Computed values

tetragonal BeCu₂S₄Si (I4̄2m) ((100) in-plane biaxial strain of +1%) was studied in r2SCAN+D4, where its strain energy equals 1.273 meV per atom and its mean biaxial stress (tension positive) equals 1.232 GPa.

monoclinic Al₂N₄ScY (C2/m) ((001) in-plane biaxial strain of +1.5%) was studied in r²SCAN, where its strain energy equals 3.999 meV per atom and its mean biaxial stress (tension positive) equals 4.165 GPa.